Calculated properties

orthorhombic Hf<sub>3</sub>Ni<sub>2</sub>Si<sub>3</sub> (space group Cmcm), neutral hafnium interstitial, 48-atom cell; DFT-LDA; maximum atomic displacement in the host lattice 2.638 angstrom
orthorhombic BaSrRu<sub>2</sub>O<sub>6</sub> (space group Amm2), neutral vacancy on the oxygen sublattice (site 3 of 4), 30-atom cell; DFT (PBEsol); maximum atomic displacement in the host lattice 0.098 angstrom
rhombohedral MgZnO<sub>2</sub> (space group R-3m), neutral fluorine at an interstitial site, 28-atom cell; DFT-LDA; maximum atomic displacement in the host lattice 1.509 angstrom
Zn4GeSiO8 (space group I-4), neutral O vacancy (next to 1 Si), 42-atom cell; DFT (PBE); maximum atomic displacement in the host lattice 0.335 angstrom